Calculated properties

monoclinic HfO2 (P21/c), Cu substituting for Hf (Cu_Hf), charge -1, spin 1, about C1 symmetry, nucleus: O with 3 Hf at 2.11 to 2.21 Å and 1 Cu at 2.31 Å, 2.31 Å from the atom with the most spin
functional: r2SCAN on HSE06 geometries
remark: the ground state is unsure; in a test radical the isotropic part was over 25% off the all-electron value
isotropic hyperfine parameter a for ¹⁷O: -13.9 MHz
¹⁷O axial hyperfine parameter b with A∥ = a + 2b: -6.20 MHz

α-quartz SiO2 (P3221), Sn on Si's site next to interstitial O, charge +1, spin 1/2, about C1 symmetry, nucleus: O with 1 O at 1.32 Å and 1 Si at 1.74 Å, 1.32 Å from the atom with the most spin
functional: PBEsol on HSE06 geometries
isotropic hyperfine parameter a for ¹⁷O: -15.0 MHz
¹⁷O axial hyperfine parameter b with A∥ = a + 2b: -69.3 MHz
¹⁷O nuclear quadrupole coupling e²Qq/h: -12.5 MHz
net unpaired spin inside the atomic Voronoi polyhedron: 0.396 electrons